Simulation summary

Formula & System & Functional & Shortest Cu-Ru distance [Å] & Bader charge of the Cu solute [e] & Expansion normal to the boundary, relative to the clean one [Å] \\
\hline
Cu at the interface of a Σ7 (0001) twist bicrystal of hcp Ru & dopant on Ru site, 0.75 dopant atoms/nm² & DFT (r2SCAN) & 2.46 & 0.05 & 0.00 \\